Task: estimate the RPBE result for grain boundary diffusion of B along the Σ3(112)[1-10] symmetric tilt boundary of fcc Rh (remark: the same calculation in r2SCAN missed its lab check).
Answer: sum of migration energy along [1-10] and any defect formation energy 0.99 eV, sum of migration energy along [11-1] and any defect formation energy 2.49 eV, change in diffusion activation energy from bulk to boundary (direction of lowest activation energy) -1.05 eV and Qgb,min − Q_bulk + E_seg -2.00 eV

Task: estimate the r2SCAN result for F diffusion along the Σ7 (21-30)[0001] symmetric tilt grain boundary in hcp Ru (remark: this method missed its lab check).
Answer: sum of migration energy along [0001] and any defect formation energy 0.75 eV, sum of migration energy along [4-510] and any defect formation energy 2.87 eV, change in diffusion activation energy from bulk to boundary (direction of lowest activation energy) -1.19 eV and Qgb,min − Q_bulk + E_seg -3.33 eV

Q: What does PBEsol give for H diffusion along the Σ9 (221)[1-10] symmetric tilt grain boundary in fcc Ir (remark: the same calculation in r2SCAN missed its lab check)?
A: The sum of migration energy along [1-10] and any defect formation energy is 0.18 eV, the sum of migration energy along [11-4] and any defect formation energy is 0.97 eV, the change in diffusion activation energy from bulk to boundary (direction of lowest activation energy) is -0.25 eV and the Qgb,min − Q_bulk + E_seg is -1.07 eV.